First-principles data

rhombohedral BiSbTe₃ [R3m, No. 160]
functional: PBEsol
remark: doubtful: the gap is so narrow that the bands may be crossed or inverted
theoretical E_gap: 0.03 eV

Bi₂GeTe₄, two-dimensional structure
functional: HSE06@PBE
theoretical maximum gap around the Fermi energy: 0.734 eV
theoretical E_LUMO − E_HOMO: 0.734 eV

trigonal Pt₄S₁₅SbSn₄ [P3m1, No. 156]
functional: r2SCAN+D3(BJ)
lattice parameter a: 7.300 Å
lattice parameter c: 10.76 Å

GaAlNAs [P2221]
functional: PBE
remark: doubtful
electronic density of states near the Fermi level (within about 0.4 eV): 0.130 states/eV per atom